With PBE0@PBE, we obtain for ordered Hf0.75Zr0.25O2 in #115 a calculated energy band gap of 7.02 eV. With GGA-PBE, we obtain for fluorite-type strontium difluoride a calculated energy band gap of 6.74 eV. Calculations on Cu4CdCaSn2S8 in #111 with GGA-PBEsol yield a calculated energy band gap of 0.19 eV. Calculations on YAl2N3 in #36 with GGA-PBEsol yield a calculated energy band gap of 2.21 eV. Calculations on K2S3 (dipotassium trisulfide) in #36 (-1.5% isotropic strain within the (001) plane) with HSE06@PBE yield a calculated energy band gap of 2.26 eV. Calculations on a sheet of Mg2SnSe6O with HSE06@PBE yield a calculated energy band gap of 2.53 eV. With GLLB-SC, we obtain for SiO2 (silicon dioxide) in #5 a calculated energy band gap of 10.17 eV. As measured, SiO2 (α-quartz, P3121) has a band gap of 8.9 eV. With WC, we obtain for Na3Sb (trisodium antimonide) in #25 (external pressure of 2 GPa) a calculated energy band gap of 0.00 eV. Measurements on Na3Sb (hexagonal, Na3As type, P63/mmc) find a band gap of 1.1 eV (n-type). With LDA, we obtain for Ni3SnPbS2 in #166 a calculated energy band gap of 0.00 eV. With PW91, we obtain for Ag2MnN2 in #164 a calculated energy band gap of 0.00 eV. Calculations on IrPd3 in #187 (external pressure of 2 GPa) with SCAN yield a calculated energy band gap of 0.00 eV. With GGA-PBE, we obtain for rocksalt erbium monoantimonide (+2% equibiaxial strain in (111), other strain components zero) a calculated energy band gap of 0.00 eV. Calculations on GaAl2As3 in I-4m2 (+1% uniaxial strain along [001]) with HSE06@PBE yield a calculated energy band gap of 2.02 eV. Calculations on Ga3P2As in #156 (external pressure of 4 GPa) with GGA-PBEsol yield a calculated energy band gap of 1.17 eV. With HSE06@PBE, we obtain for ordered GaTe0.25Se0.5S0.25 in #156 a calculated energy band gap of 0.94 eV. Calculations on half-Heusler HfPtGe in F-43m with HSE06 yield a calculated energy band gap of 1.60 eV.